Calculated properties

r²SCAN ΔSCF on r²SCAN+rVV10 geometries run on bare (0001)-oriented cobalt surface, Co atom (bonded to 7 C, and to 2 Co of the surface) of intact adsorbed CoCp(CO)2, coverage 1.19 per nm² (remark: not checked against measurements; less sure for a transition metal in a compound) finished: core-level Co 2p3/2 binding-energy shift (relative to Co bonded to 7 C in gaseous CoCp(CO)2, after adding the adsorbate-free surface's work function) = -2.36 eV, initial-state part of the Co 2p3/2 shift (relative to Co bonded to 7 C in gaseous CoCp(CO)2, after adding the adsorbate-free surface's work function) = 0.78 eV, final-state (screening) part of the Co 2p3/2 shift (relative to Co bonded to 7 C in gaseous CoCp(CO)2, after adding the adsorbate-free surface's work function) = -3.14 eV